{"compound": "α-GaN", "system": "Be(Ga)-V(Ga) pair, charge -1, spin 3/2, about C1 symmetry, nucleus: Ga with 4 N at 1.93 to 1.97 Å, 1.93 Å from the atom with the most spin", "method": "DD-PBE0 on HSE06 geometries", "remark": "the isotropic part lacks core polarization", "A_iso(⁶⁹Ga) [MHz]": -36.6, "dipolar hyperfine coupling T(⁶⁹Ga) (A∥ = A_iso + 2T) [MHz]": 1.27}
{"compound": "β-Ga2O3", "system": "C(O)-Ca(Ga) pair, charge 0, spin 1/2, on the O site with 3 Ga at a mean 1.91 Å and the Ga site with 6 O at a mean 2.00 Å, about C1 symmetry, nucleus: Ga with 3 O at 1.84 to 1.87 Å and 1 C at 1.95 Å, 1.95 Å from the atom with the most spin", "method": "HSE06", "remark": "the isotropic part lacks core polarization", "A_iso(⁶⁹Ga) [MHz]": -106, "dipolar hyperfine coupling T(⁶⁹Ga) (A∥ = A_iso + 2T) [MHz]": 8.94}